bare Si(001)-2×1 surface, reaction PH2C(CH3)3(g) → PHC(CH3)3* + H* (dissociative adsorption) at neighbouring atoms of two dimers in one row (bare Si and bare Si), surface cell area 2.36 nm² by r2SCAN+rVV10 (remark: the path was followed in a higher electronic state) → ΔZPE of reaction (separated reactants → product) 0.01 eV
WRh<sub>3</sub> [P6<sub>3</sub>/mmc, no. 194] by HSE06 (remark: not checked against measurements; this method has a lower state, which isn't used) → G/A (ballistic) across (0001) 0.757 ×10¹⁵ S/m², G/A (ballistic) across (10-10) 0.580 ×10¹⁵ S/m², G/A (ballistic) across (11-20) 0.571 ×10¹⁵ S/m², G/A (ballistic) across (10-11) 0.742 ×10¹⁵ S/m², mean ballistic G/A, averaged over all planes 0.684 ×10¹⁵ S/m²
gas-phase dissociative ionization e⁻ + SnH2Me2 → SnHMe2 + H⁺ + 2 e⁻ by B2GP-PLYP-D3(BJ)//ωB97X-D3(BJ) (remark: not checked against measurements) → thermochemical threshold at 0 K 16.74 eV
freestanding (011)-oriented HfO<sub>2</sub> thin film 3 cation layers thick, cut from the ferroelectric orthorhombic Pca2_1 phase, bulk P ∥ c, clean slab, +/− faces set by P as cut by r2SCAN+rVV10 (remark: not checked against measurements; the film left that phase as it relaxed, and what it became depends on the search) → separation of cation layers 1 and 2 (layer 1 at the face with positive polarization charge) 1.767 Å, separation of cation layers 2 and 3 (layer 1 at the face with positive polarization charge) 1.559 Å